Calculated properties

When YGaI2Cl2 (#2) is calculated with BEEF-vdW, the E_mix (ref. YGaI4 and YGaCl4, both C2/m) is 7.925 meV/atom.